Simulation summary

C3Hf2Ta2 (space group R3m, no. 160) | r2SCAN+SOC (remark: doubtful: it includes the strain energy of another functional's geometry) | E_form -0.83 eV per atom
BaGa2Ge2 (space group P-3m1) | r2SCAN+rVV10 (remark: doubtful: it includes the strain energy of another functional's geometry) | E_form -0.40 eV per atom
BiSbTe3 (space group R3m, no. 160) | rev-vdW-DF2 | E_form -0.18 eV per atom
ordered Pt5In2.5Ga0.5 (space group P2/m, no. 10) | PET-OMat-S (machine-learned potential) | E_form -0.44 eV per atom
ordered Hf0.5Ti0.5Ag5 (space group I4/mmm, no. 139) | mBEEF | E_form 0.01 eV per atom
Fr2NbRbTe4 (space group I-42m, no. 121) | r2SCAN | E_form -0.97 eV per atom
Ba5O6Sr (space group C2/m, no. 12) | SevenNet-0 (machine-learned potential) | E_form -2.58 eV per atom
S3SnSr2 (space group C2/c, no. 15) | r2SCAN+rVV10 | E_form -1.85 eV per atom
ThOI2 (space group R3m) | LDA (remark: doubtful: it includes the strain energy of another functional's geometry) | E_form -2.67 eV per atom [measured: ThOI2 (phase not stated): formation enthalpy -237.4 kcal/mol (heat of solution)]
Al3CuNb2 (space group P63/mmc, no. 194) | LDA (remark: doubtful: it includes the strain energy of another functional's geometry) | E_form -0.41 eV per atom
Sc6Zn6Sn2Si (space group C2/m) | r2SCAN | E_form -0.48 eV per atom
AgCl3Co (space group Cmc21, no. 36) | PET-OMat-S+D3(BJ) (machine-learned potential) (remark: not the ground state) | E_form -0.71 eV per atom
As2Be2Ge2PSb (space group C2, no. 5) | LDA | E_form -0.13 eV per atom
Co8FeLuY2 (space group R3m, no. 160) | r2SCAN | E_form -0.15 eV per atom
Cd6Se5Te (space group P31m) | PBEsol | E_form -0.53 eV per atom
AlGa2Ni6Y6 (space group Immm, no. 71) | r2SCAN | E_form -0.57 eV per atom